At the rigid-ion Morse (force field) level, alpha-PbO2-type GeO2 [Pbcn] (+1.8% shear strain between [001] and [010]) shows an elastic strain energy of 1.177 meV per atom and a shearing stress of 2.218 GPa.

According to LDA, cubic mercury telluride [F4̄3m] (under biaxial strain of -3% in the (001) plane) has an elastic strain energy of 8.270 meV per atom and a mean biaxial stress (tension positive) of -1.331 GPa.

According to vdW-DF-cx, monoclinic AlInCl₆ [C2] (under biaxial strain of +1% in the (001) plane) has an elastic strain energy of 1.153 meV per atom and a mean biaxial stress (tension positive) of 0.706 GPa.

At the optB88-vdW level, rhombohedral Ba₂NF [R3̄m] (under biaxial strain of +1.6% in the (0001) plane) shows an elastic strain energy of 3.186 meV per atom and a mean biaxial stress (tension positive) of 1.482 GPa.

According to PET-OMAD-S+D3(BJ) (machine-learned potential), rhombohedral tungsten disulfide ([11̄00] axis strained uniaxially by -1.2%) has an elastic strain energy of 2.024 meV per atom and a stress along the uniaxial loading direction (positive for tension) of -3.170 GPa.

At the r²SCAN level, zinc blende ZnS [F4̄3m] ([001] axis strained uniaxially by -1%) shows an elastic strain energy of 0.359 meV per atom and a stress along the uniaxial loading direction (positive for tension) of -0.580 GPa.

According to SCAN, tetragonal RbCl₂F [P4/mmm] ([100] axis strained uniaxially by -0.5%) has an elastic strain energy of 0.135 meV per atom and a stress along the uniaxial loading direction (positive for tension) of -0.127 GPa.

According to MACE-MPA-0 (machine-learned potential), Fe3Ge [Fm-3m] (+3% biaxial strain in the (110) plane, other dimensions held) has an elastic strain energy of 26.25 meV per atom and a mean biaxial stress (tension positive) of 10.74 GPa.

At the SCAN level, stishovite (silica) [P4₂/mnm] ([100] axis strained uniaxially by -2%) shows an elastic strain energy of 3.623 meV per atom and a stress along the uniaxial loading direction (positive for tension) of -7.219 GPa.

According to PBEsol, rhombohedral AlGaB₂N₄ [R3m] (under biaxial strain of -0.5% in the (0001) plane) has an elastic strain energy of 0.806 meV per atom and a mean biaxial stress (tension positive) of -2.844 GPa.

At the AM05 level, In3BN3P [P3m1] (+1% biaxial strain in the (11-20) plane) shows an elastic strain energy of 2.341 meV per atom and a mean biaxial stress (tension positive) of 2.712 GPa.

According to PET-MAD-S 1.6 (machine-learned potential), rhombohedral Au₃Na₂KP₂ [R3̄m] (sheared by +1.5% between the [11̄00] and [0001] axes) has an elastic strain energy of 0.251 meV per atom and a shearing stress of 0.235 GPa.